DFT-PBEsol run on trigonal ordered Zr0.25Ti0.75Pd3 (P-3m1, no. 164) finished: formation energy from the elements = -0.72 eV per atom
MS-PBEl run on LaIrCoSi2 (I-4m2) finished: density of states within about 0.4 eV of the Fermi energy = 0.451 states/eV per atom
DFT-r2SCAN run on ZnInGa, slab cut parallel to the (001) plane, thickness t ≈ 12 Å (ordered-cell indices), Al substitution at the outermost Ga sites (remark: doubtful) finished: density of states within about 0.2 eV of the Fermi energy = 0.335 states/eV per atom
HISS run on hexagonal MnSn (P6/mmm, no. 191) finished: density of states within about 0.2 eV of the Fermi energy = 0.306 states/eV per atom, spin polarization near the Fermi level = -4.40 %, largest local magnetic moment (spin contribution) = 4.029 μ_B
PET-OMat-S (machine-learned potential) run on tetragonal Hf5MoFe4 (P4/mmm, no. 123), (110) surface plane, 4.4 Å thick film finished: surface energy = 1.92 J/m²
DFT-r2SCAN run on TiAl3-type Pd3In (remark: doubtful: the average over energy may be far from the value at the Fermi level itself, and can even change the other way) finished: density of states within about 0.4 eV of the Fermi energy = 0.481 states/eV per atom
DFT-r2SCAN run on monoclinic Cd2HgSeTe2 (Cm, no. 8), (010) surface plane, 9.0 Å thick film finished: surface energy = 0.24 J/m²
DFT-PBEsol run on trigonal KCaSbI6 (P312, no. 149) finished: polycrystalline shear modulus in the Voigt-Reuss-Hill approximation = 3.72 GPa, VRH Young's modulus = 9.97 GPa, elastic stiffness c11 = 20.60 GPa, elastic stiffness c12 = 11.99 GPa, elastic stiffness c13 = 7.17 GPa
HISS run on hexagonal MgZr4InC2 (P-6m2, no. 187), tin atom occupying an indium lattice site, 1 out of 4 finished: density of states within about 0.4 eV of the Fermi energy = 0.357 states/eV per atom
rev-vdW-DF2 run on orthorhombic LaGaSe2 (Pmn21, no. 31), neutral lanthanum vacancy defect, 32-atom supercell, referenced to the pure elements (remark: doubtful: it includes the strain energy of another functional's geometry) finished: formation energy E_f = 6.32 eV
DFT-r2SCAN run on rhombohedral GaTe (R-3m, no. 166), freestanding sheet, 1L nanosheet finished: electron affinity χ = 3.71 eV
DFT (LDA) run on trigonal ordered Ga0.25Al0.75P0.75As0.25 (P3m1, no. 156), (11-20) surface plane, 7.8 Å thick film finished: theoretical minimum direct band gap = 1.836 eV